r²SCAN+rVV10 run on C₁₃H₁₄FNO₇S (P2₁) finished: nearest-neighbour bond length d(H–O) = 0.97 Å, nearest-neighbour bond length d(H–N) = 1.03 Å, nearest-neighbour bond length d(C–H) = 1.08 Å, nearest-neighbour bond length d(C–O) = 1.24 Å, nearest-neighbour bond length d(C–F) = 1.35 Å, nearest-neighbour C–C distance = 1.38 Å
DFT-r2SCAN run on Co8 Nb3 Zn1 (R3m) finished: Bader volume averaged over Nb sites = 14.1 Å^3, Bader volume averaged over Co sites = 12.2 Å^3, Bader volume averaged over Zn sites = 12.8 Å^3
r²SCAN+U run on SrCo2(AsO4)2 (R-3) finished: magnetic polarization J = 0.44 T
DFT-r2SCAN run on Ba1 H6 Hf1 (P2/c) finished: atomic volume = 11.3 Å^3/atom
DFT-r2SCAN run on Ni8RuRh2 (C2/m) finished: electronic DOS at the Fermi energy = 1.00 per eV per atom
r²SCAN shifted to the HSE06 gap run on As2 Mg1 O6 (P-31m) finished: long-wavelength index of refraction = 1.83, clamped-ion dielectric permittivity ε(∞) = 3.37, n(589 nm) = 1.86, long-wavelength birefringence = 0.081, double refraction for 589 nm light = 0.084, Abbe value = 59
DFT-r2SCAN run on SrNi4Sb12 (Im-3) finished: reflectivity at 450 nm = 57 %, reflectivity at 550 nm = 58 %, reflectivity at 633 nm = 57 %, reflectivity at 650 nm = 57 %
r²SCAN+U+rVV10 run on NH₄Ti(C₂O₄)₂·2H₂O (P6₄22) finished: electron density-of-states effective mass = 9.1 m_e, effective density of states at the conduction band edge at 300 K = 6.9e+20 cm⁻³, spacing of the two lowest conduction bands in the spin channel of the CBM = 0.00 eV, hole effective mass m_h* = 33 m_e, hole density-of-states effective mass = 14 m_e, N_v at 300 K = 1.4e+21 cm⁻³
DFT-r2SCAN run on Ba1 Ge3 Ir1 (I4mm) finished: unscreened intraband plasma energy = 3.91 eV, minimum unscreened plasma energy over polarizations = 3.63 eV, energy of the lowest plasmon mode = 14.71 eV, Q_LSP (−ε′/ε″) at 633 nm = 0.41, solar-weighted absorptance of an optically thick sample = 43 %, VLT (10 nm film) = 36 %
DFT-r2SCAN run on H7 Sr3 Tc1 (P6₃/mmc) finished: energy offset between the first and second valence bands = 0.00 eV
r²SCAN+rVV10 run on RbKS (Pnma) finished: electron effective mass along [100] = 0.32 m_e, conduction-band effective mass along c = 0.32 m_e, electron effective mass along b = 0.34 m_e
r²SCAN+rVV10 run on ordered KSn₀.₅Ge₀.₅Cl₃ (R3), tin-119 Mössbauer spectra finished: Sn Mössbauer isomer shift with respect to CaSnO₃ or SnO₂ = 3.80 mm/s, Mössbauer quadrupole splitting of tin = 0.72 mm/s, principal component of the electric field gradient at the tin site = -8.67 ×10²¹ V/m², asymmetry parameter of the electric field gradient at Sn = 0.00